DFT results

We ran HSE06 on Te replacing S (site 2 of 8) in Ag2CdGa2S8Zn3 in P1 (substitution level 1/16) and found that its energy of substitution is 0.9 eV.
When Se substituting for O (site 2 of 5) in Y3WO7 in C2221 (1 in 28) is calculated with BEEF-vdW, the density of states N(E) averaged over approximately EF ± 0.4 eV is 0.059 states/eV per atom.
When Pd replacing Bi (site 2 of 2) in rhombohedral barium bismuthate (substitution level 1/8) is calculated with SevenNet-0 (machine-learned potential), the energy of substitution is 2.4 eV.
We ran M08-HX on Ag4B4SSe6Te in P1 and found that its strong-absorption onset (α = 10 μm⁻¹) is 5.168 eV, its R(589 nm) is 18.71 %, its refractive index at 589 nm is 2.525, its optical extinction coefficient at a wavelength of 589 nm is 0.000, its refractive index at 193 nm is 3.601 and its optical extinction coefficient at a wavelength of 193 nm is 1.516.
When Zn replacing Cd in As4CdMgSn2 in I-4 (substitution level 1/8) is calculated with r2SCAN+rVV10+SOC (remark: doubtful: it includes the strain energy of another functional's geometry), the energy of substitution is -0.2 eV.
We ran r²SCAN on neutral interstitial H in Mn6N in C2/m (cell size N_atoms = 28) and found that its maximum atomic displacement in the host lattice is 0.083 Å.
We ran HSE12s+SOC on a sheet of TaWReS6 in Cm (1 layer) and found that its ionization potential (IP) is 5.9 eV.
We ran r2SCAN+rVV10 on a neutral native La interstitial in Co10HfLa in Pmmm (cell size N_atoms = 24) and found that its density of states N(E) averaged over approximately EF ± 0.4 eV is 0.906 states/eV per atom, its spin polarization near the Fermi level is -53.00 %, its net spin magnetization integrated over the cell is 28.61 Bohr magnetons and its maximum atom-resolved spin moment is 1.878 Bohr magnetons.